[r²SCAN] nickel gallium boride Ni5GaB2 [Immm]: bandwidth of hyperbolic dispersion = 0.00 eV, interband ε2 averaged over 800–2500 nm = 44
[r2SCAN+U shifted to the HSE06 gap] Ba3Fe2NpO9 [P-3m1]: threshold energy for direct absorption of 1 per micrometer = 3.98 eV, theoretical blueshift of the absorption onset from the bandgap = 0.25 eV, threshold energy for direct absorption of 10 per micrometer = 4.27 eV, linear absorption coefficient (direct transitions, 589 nm) = 0.00 per μm, ideal solar conversion efficiency of a 0.5 micron thick PV cell without phonon-assisted absorption = 0.0 %
[r²SCAN] W5Si3-type Cr5Si3: volume dependence of the magnetic moment, ∂ln m/∂ln V = 3.21, hydrostatic bulk modulus = 140 GPa
[r²SCAN] Ca-Pt-Sn compound Ca3Pt2Sn7 [Cmmm]: volume-normalized absorption cross section of a small nanosphere in water (400–700 nm) = 17 μm²/μm³, volume-normalized absorption cross section of a small nanosphere in water (700–1350 nm) = 5.3 μm²/μm³
[r2SCAN+U] MgCr3(SO4)3(SeO4)3 [P1]: μ_0M_s = 0.21 T
[r2SCAN+rVV10] C6H3O2NCl2 [P-1]: hole effective mass at 7° from [1−1−1] = 3.2 m0, hole effective mass at 18° from [11−1] = 7.0 m0, hole effective mass at 15° from [1−11] = 31 m0
[r²SCAN] copper magnesium platinum oxide CuMgPtO4 [Imma]: me* along a = 8.9 m0, electron effective mass along c = 17 m0, electron effective mass me* along the b direction = 20 m0
[r²SCAN] neodymium iron silicide NdFe2Si2 [I4/mmm]: formation energy per atom = -0.52 eV atom⁻¹